rutile SnO$_2$, aluminum substitutional on tin neighboring a nitrogen substitutional on oxygen, charge -1, spin 1/2, about C2v symmetry, nucleus: O with 3 Sn at 2.04 to 2.09 Å, 2.74 Å from the atom with the most spin by hybrid DFT (HSE06) -> isotropic ¹⁷O hyperfine coupling a 7.20 MHz, axial ¹⁷O hyperfine coupling b (A∥ = a + 2b) -1.06 MHz, quadrupole coupling eQVzz/h of ¹⁷O 6.24 MHz, field-gradient asymmetry η 0.17, net spin on the atom (in its Voronoi cell) -0.002 electrons, net s spin on the atom (in its PAW sphere) -0.001 electrons
monoclinic HfO$_2$ (space group P2$_1$/c), aluminum substitutional on hafnium neighboring a copper interstitial, charge +3, spin 1/2, about C1 symmetry, nucleus: O with 3 Hf at 2.05 to 2.14 Å, 2.53 Å from the atom with the most spin by PBEsol on HSE06 geometries -> isotropic ¹⁷O hyperfine coupling a -13.3 MHz, axial ¹⁷O hyperfine coupling b (A∥ = a + 2b) -24.8 MHz, quadrupole coupling eQVzz/h of ¹⁷O -1.88 MHz, net spin on the atom (in its Voronoi cell) 0.159 electrons
B1 MgO, aluminum substitutional on magnesium neighboring a missing magnesium atom, charge +1, spin 1, about C2v symmetry, nucleus: O with 5 Mg at 2.02 to 2.06 Å, 3.05 Å from the atom with the most spin, mean of 2 alike by r2SCAN on HSE06 geometries (remark: in a test radical the isotropic part was over 25% off the all-electron value) -> isotropic ¹⁷O hyperfine coupling a -5.92 MHz, axial ¹⁷O hyperfine coupling b (A∥ = a + 2b) -3.84 MHz
HfZrO$_4$ (space group Pc), titanium substitutional on hafnium neighboring a hydrogen interstitial, polar orthorhombic phase, Hf and Zr in alternate (001) planes, charge -2, spin 1/2, about C1 symmetry, nucleus: O with 1 Ti at 2.13 Å, 2 Zr at 2.14 to 2.25 Å and 1 Hf at 2.23 Å, 2.13 Å from the atom with the most spin by hybrid DFT (HSE06) -> isotropic ¹⁷O hyperfine coupling a 2.83 MHz, axial ¹⁷O hyperfine coupling b (A∥ = a + 2b) -1.82 MHz, quadrupole coupling eQVzz/h of ¹⁷O -0.79 MHz, field-gradient asymmetry η 0.67, net spin on the atom (in its Voronoi cell) 0.014 electrons
monoclinic ZrO$_2$ (space group P2$_1$/c), scandium substitutional on zirconium neighboring a tantalum substitutional on zirconium, charge -1, spin 1/2, about C1 symmetry, nucleus: O with 1 Zr at 2.02 Å, 1 Ta at 2.03 Å and 1 Sc at 2.17 Å, 2.03 Å from the atom with the most spin by DD-PBE0 on HSE06 geometries -> isotropic ¹⁷O hyperfine coupling a 4.82 MHz, axial ¹⁷O hyperfine coupling b (A∥ = a + 2b) -2.63 MHz, quadrupole coupling eQVzz/h of ¹⁷O -1.43 MHz, net spin on the atom (in its Voronoi cell) 0.033 electrons
wurtzite ZnO, silver substitutional on zinc neighboring a missing zinc atom, charge -2, spin 1/2, about Cs symmetry, nucleus: O with 2 Zn at 1.89 Å and 1 Ag at 1.97 Å, 1.97 Å from the atom with the most spin by DD-PBE0 on HSE06 geometries -> isotropic ¹⁷O hyperfine coupling a -27.1 MHz, axial ¹⁷O hyperfine coupling b (A∥ = a + 2b) -43.3 MHz, net spin on the atom (in its Voronoi cell) 0.267 electrons
A-La$_2$O$_3$, zinc substitutional on lanthanum, charge +2, spin 3/2, about C3v symmetry, nucleus: O with 1 Zn at 2.00 Å and 3 La at 2.43 to 2.61 Å, 3.13 Å from the atom with the most spin, mean of 3 alike by r2SCAN on HSE06 geometries (remark: a lower, rearranged state exists; the ground state is unsure; in a test radical the isotropic part was over 25% off the all-electron value) -> isotropic ¹⁷O hyperfine coupling a -3.88 MHz, axial ¹⁷O hyperfine coupling b (A∥ = a + 2b) -2.79 MHz
α-quartz SiO$_2$ (space group P3$_2$21), gallium substitutional on silicon neighboring a sulfur substitutional on oxygen, charge 0, spin 1/2, about C1 symmetry, nucleus: O with 1 Si at 1.59 Å and 1 Ga at 1.79 Å, 2.89 Å from the atom with the most spin by DD-PBE0 on HSE06 geometries -> isotropic ¹⁷O hyperfine coupling a -14.5 MHz, axial ¹⁷O hyperfine coupling b (A∥ = a + 2b) -5.80 MHz, quadrupole coupling eQVzz/h of ¹⁷O -4.76 MHz, net spin on the atom (in its Voronoi cell) 0.033 electrons
tetragonal GeO$_2$, fluorine substitutional on oxygen neighboring a missing oxygen atom, charge 0, spin 1/2, about C2v symmetry, nucleus: O with 3 Ge at 1.84 to 1.99 Å, 1.99 Å from the atom with the most spin, mean of 4 alike by r2SCAN on HSE06 geometries (remark: in a test radical the isotropic part was over 25% off the all-electron value) -> isotropic ¹⁷O hyperfine coupling a -70.3 MHz, axial ¹⁷O hyperfine coupling b (A∥ = a + 2b) -7.37 MHz
α-Al$_2$O$_3$ (space group R$\bar{3}$c), calcium substitutional on aluminum, charge 0, spin 1/2, about C1 symmetry, nucleus: O with 3 Al at 1.86 to 1.96 Å, 1 O at 2.12 Å and 1 Ca at 2.15 Å, with the most spin by hybrid DFT (HSE06) -> isotropic ¹⁷O hyperfine coupling a -68.9 MHz, axial ¹⁷O hyperfine coupling b (A∥ = a + 2b) -76.9 MHz, quadrupole coupling eQVzz/h of ¹⁷O -7.21 MHz, field-gradient asymmetry η 0.24, net spin on the atom (in its Voronoi cell) 0.461 electrons, net s spin on the atom (in its PAW sphere) 0.012 electrons
beta-Ga2O3 (space group C2/m), Ca on Ga's site next to F on O's site, charge +1, spin 1/2, on the O site with 3 Ga at a mean 1.91 Å and the Ga site with 6 O at a mean 2.00 Å, about C1 symmetry, nucleus: O with 3 Ga at 1.86 to 1.95 Å, 2.78 Å from the atom with the most spin by hybrid DFT (HSE06) -> isotropic ¹⁷O hyperfine coupling a -6.95 MHz, axial ¹⁷O hyperfine coupling b (A∥ = a + 2b) -6.96 MHz, quadrupole coupling eQVzz/h of ¹⁷O 6.71 MHz, field-gradient asymmetry η 0.16, net spin on the atom (in its Voronoi cell) 0.037 electrons, net s spin on the atom (in its PAW sphere) 0.001 electrons
cubic Y$_2$O$_3$, aluminum substitutional on yttrium neighboring a hydrogen interstitial, charge 0, spin 1/2, on the Y site with 6 O at a mean 2.28 Å, about C1 symmetry, nucleus: O with 4 Y at 2.24 to 2.30 Å and 1 H at 2.45 Å, 2.45 Å from the atom with the most spin by r2SCAN on HSE06 geometries (remark: this charge is never the stable one; in a test radical the isotropic part was over 25% off the all-electron value) -> isotropic ¹⁷O hyperfine coupling a -10.2 MHz, axial ¹⁷O hyperfine coupling b (A∥ = a + 2b) -5.64 MHz